Computed values

transition-state theory on HSE06-D3(BJ)//r²SCAN+rVV10 with a ωB97M-V cluster correction run on α-quartz SiO2(10-10) with 7.6 vicinal silanols per nm², etch step (*O)Si(OH)3 + H2O(g) → *OH + Si(OH)4(g) (H2O breaking the last Si-O back bond, with a neighbouring group of the surface as the proton's relay; once the site has reacted with 2 H2O), 1.31 nm² cell (remark: r2SCAN+rVV10 missed its lab check on barriers) finished: log10 of the forward rate per vacant site (s⁻¹) from the gas at a reactant partial pressure of 1 Torr and 250 °C = -11.6, log10 of the forward rate per vacant site (s⁻¹) from the gas at a reactant partial pressure of 1 Torr and 600 °C = -6.4, decadic logarithm of the barrier-crossing rate constant in s⁻¹ from the adsorbed state at 25 °C = -21.4, decadic logarithm of the barrier-crossing rate constant in s⁻¹ from the adsorbed state at 250 °C = -6.9, decadic logarithm of the barrier-crossing rate constant in s⁻¹ from the adsorbed state at 600 °C = 0.8